First-principles data

crystal  case  theory  remark  C_Q (e²qQ/h) of ⁶⁷Zn [MHz]  asymmetry parameter of the nuclear quadrupole interaction
amorphous InGaZnO4  Zn atom (with a share of the trapped electrons; neighbours O at 2.03, 2.04 and 2.13 Å; nearest metal Ga at 2.56 Å; 1.8 Å from the defect) at an O vacancy (charge 0; the missing O was bonded to 1 In, 1 Ga and 1 Zn; nearest metals Ga at 1.7 Å, Zn at 1.8 Å, In at 2.4 Å, Zn at 3.2 Å and In at 3.4 Å)  HSE06 on r²SCAN geometries  such values missed their lab check; a learned potential made the glass  16.2  0.04